We ran PET-OMat-S (machine-learned potential) on CrBiO₃ [R32] (uniaxial strain ∥ [0001]: -2%) (remark: without LO-TO splitting) and found that its highest zone-center phonon frequency is 590 cm-1. Experiment gives ZrO2 (monoclinic, P21/c) a highest zone-centre phonon of 757 cm⁻¹ (highest Raman-active mode, Raman spectroscopy). We ran PBE on rutile-type ZrO₂ (remark: without LO-TO splitting) and found that its highest zone-center phonon frequency is 749 cm-1. We ran SevenNet-l3i5 (machine-learned potential) on MgNaKF₄ [I4mm] (remark: without LO-TO splitting) and found that its highest zone-center phonon frequency is 494 cm-1. We ran PBEsol on KLiGe2 [Imm2] (remark: without LO-TO splitting) and found that its highest zone-center phonon frequency is 314 cm-1. When Ni₂CoFeB₄ [Pmm2] is calculated with PET-OMat-S (machine-learned potential) (remark: without LO-TO splitting), the highest zone-center phonon frequency is 735 cm-1. We ran LDA on NiPtMn₂ [Pmmm] (+1.5% biaxial strain parallel to (001), zero out-of-plane strain) (remark: doubtful; without LO-TO splitting) and found that its highest zone-center phonon frequency is 292 cm-1. When ordered ZnS₀.₅Se₀.₅ [P3m1] (+2% biaxial strain parallel to (0001)) is calculated with LDA (remark: without LO-TO splitting), the highest zone-center phonon frequency is 314 cm-1. When BiPb [R-3m] is calculated with r²SCAN (remark: without LO-TO splitting), the highest zone-center phonon frequency is 65 cm-1. We ran BLYP on Zr₃N [R3̄c] (remark: without LO-TO splitting) and found that its highest zone-center phonon frequency is 460 cm-1. When ordered Hg₀.₅Zn₀.₅S₀.₅Te₀.₅ [Pmm2] (+1.6% biaxial strain parallel to (001), zero out-of-plane strain) is calculated with PET-OMat-S+D3(BJ) (machine-learned potential) (remark: without LO-TO splitting), the highest zone-center phonon frequency is 225 cm-1. When inverse Heusler Mn2CoAl [F-43m] (+1.6% biaxial strain in the (001) plane) is calculated with PBEsol (remark: doubtful; without LO-TO splitting), the highest zone-center phonon frequency is 374 cm-1. When TaNb5Sb6 [Cm] is calculated with PET-MAD-S 1.6 (machine-learned potential) (remark: without LO-TO splitting), the highest zone-center phonon frequency is 238 cm-1.